Computed values

| Formula | Symmetry | Case | Method | Remark | Result |
|---|---|---|---|---|---|
| KHg2AlS4 | No. 23 | - | PBEsol | - | bulk modulus 25 GPa |
| YCuNiP2 | No. 119 | - | rSCAN | - | enthalpy of formation -0.9 eV atom⁻¹ |
| TiNb2Sb | Ama2 | - | HSE06 | doubtful: it includes the strain energy of another functional's geometry | enthalpy of formation -0.4 eV atom⁻¹ |
| Ca6SnO8 | Fm-3m | - | PET-OMat-S+D3(BJ) (machine-learned potential) | - | lowest zone-centre optic mode frequency (negative when imaginary) 125.3 cm⁻¹; lattice thermal conductivity (κxx + κyy + κzz)/3 at 300 K 8.271 W/(m K); κl,avg (300 K, no isotope scattering) 8.383 W/(m K) |
| RbAgZnS2 | No. 15 | - | rVV10 | - | reciprocal of the direction-averaged inverse hole effective mass 0.344 m0 |
| Cs2Rb2BeAs2 | No. 166 | - | HSE06 | - | reciprocal of the direction-averaged inverse hole effective mass 1.370 m0; VRH shear modulus G 5.32 GPa; aggregate Young's modulus Y (VRH) 14.15 GPa; elastic stiffness constant C11 23.47 GPa; elastic stiffness constant C12 9.95 GPa; elastic stiffness constant C13 6.88 GPa |
| RbKAuSb | No. 11 | - | PBEsol | - | bulk modulus 18 GPa |
| AgCu2VSe4 | No. 111 | - | HSE06 | - | volume 25 Å3/atom |
| Tl2CdF4 | No. 139 | - | PET-MAD-S 1.6 (machine-learned potential) | - | lowest zone-centre optic mode frequency (negative when imaginary) -39.17 cm⁻¹ |
| ZrPtSe2Te2 | No. 156 | -0.75% [11-20] uniaxial strain | optB88-vdW | - | DOS within ~0.2 eV of EF 0.231 states/eV per atom |
| Ti3S3Se2Te | No. 156 | with the lattice vectors of Mo3S3Se2Te | HSE03 | - | calculated bandgap energy 0.0 eV |
| K2MnCl5Br | I4mm | - | SCAN+rVV10 | - | magnetic moment 0.3 μB per atom |
| SrThBr6 | R-3 | +2% biaxial strain in the (0001) plane, other dimensions held | r2SCAN | - | mean nearest-neighbour distance 2.881 angstrom; shortest Th–X distance (X in the first shell) 2.853 angstrom; distance from Th to its farthest first-shell neighbor 2.853 angstrom |
| wurtzite BeTe | - | - | HSE06 | - | volume 22 Å3/atom |
| SrMg2PAs | No. 156 | - | M08-HX | - | calculated minimum direct band gap 4.644 eV |
| KScSe2 | No. 166 | with the lattice vectors of KScS2 | r²SCAN+D3(BJ)-ATM | - | static relative permittivity 12 |